DFT results

Crystal; Space group; System; Theory; Result; experiment
Hg2SeBr2; I-4m2; -; r2SCAN+D4; theoretical energy band gap 0.75 eV; -
CaMn2P2; P-3m1; -; r2SCAN+rVV10; "mass density 3.65 g/cm³; energy above the lowest-energy combination of other phases -115 meV atom⁻¹; cohesive energy 4.23 eV per atom"; -
CaO6Pb2Te; R-3, no. 148; -; r2SCAN+rVV10; "mass density 7.95 g/cm³; energy above the lowest-energy combination of other phases 5 meV atom⁻¹; cohesive energy 4.59 eV per atom"; CaO6Pb2Te (monoclinic): density = 7.888 g/cm³ (X-ray density)
Ba2CaNb3O9; P-3m1, no. 164; -; DFT (r2SCAN); "smallest principal plasma frequency ħω_p 4.36 eV; solar absorptance of a flat surface 39 %; plasmonic quality factor −ε_1/ε_2 at 633 nm 2.68; reflectance at 633 nm 70 %; visible light transmission (VLT) at 10 nm film thickness 91 %; reflectance contrast between polarisations at 633 nm 3 points"; -
ClCsI2Sn; Pnma, no. 62; -; G₀W₀@r2SCAN (with r2SCAN's spin-orbit coupling added); "theoretical minimum direct band gap (G0W0+SOC) 3.85 eV; theoretical difference between the direct and fundamental band gaps (G0W0+SOC) 0.09 eV"; -
NaGaSe2; I4/mcm; -; HSE06+D3; total magnetic moment per atom 0.00 μB/atom; -
BrLa3O4; P4/mmm, no. 123; -; DFT (r2SCAN); atomic volume 20.1 Å³ per atom; -
caesium tantalate (CsTaO3); Pm-3m, no. 221; -; DFT (r2SCAN); "ε_∞ 5.70; minimum optical vibrational frequency -277 1/cm; ω_max(Γ) with LO–TO splitting 613 1/cm; largest principal refractive index 2.39; max. principal BEC of Ta 8.85 e"; -
lithium chloride (LiCl); P63/mmc, no. 194; -; DFT (r2SCAN); "mass density 1.79 g/cm³; energy above the lowest-energy combination of other phases 19 meV atom⁻¹; cohesive energy 3.49 eV per atom"; "LiCl (Fm-3m): cohesive energy = 3.4 eV per atom; LiCl (rock-salt, Fm-3m): density = 2.07 g/cm³"
trisodium borate (Na3BO3); P21/c, no. 14; -; DFT (PBEsol); formation enthalpy -1.99 eV per atom; -
zirconium tritelluride (ZrTe3); Cmcm, no. 63; -; vdW-DF3-opt2; formation enthalpy -0.56 eV per atom; -
GePdSc; Pnma, no. 62; -; DFT (r2SCAN); "mass density 7.19 g/cm³; energy above the lowest-energy combination of other phases 15 meV atom⁻¹; cohesive energy 4.96 eV per atom; electronic DOS g(E_F) 0.54 per eV per atom"; -
LiSbTeO6; R3; -; vdW-DF-cx; mass density 4.98 g/cm³; -
ZrNbGaC; P-3m1; -; DFT (PBE); "mass density 6.98 g/cm³; energy above the lowest-energy combination of other phases 11 meV atom⁻¹; cohesive energy 6.56 eV per atom; electronic DOS g(E_F) 0.30 per eV per atom"; -
KNa2O4V; P21/m, no. 11; -; DFT (r2SCAN); "mass density 2.72 g/cm³; cohesive energy 4.72 eV per atom"; -
AsCs2O6Sb; P21/m, no. 11; temperature: 300; Boltzmann equation in r2SCAN; directionally averaged lattice contribution to the thermal conductivity at 300 K (DFT, r2SCAN) 1.28 W/mK; -